Task: estimate the DFT-LDA result for a monoclinic RuIr5(100) slab (space group #12) (slab thickness = 8.8 Å).
Answer: γ_surf 2.86 J/m²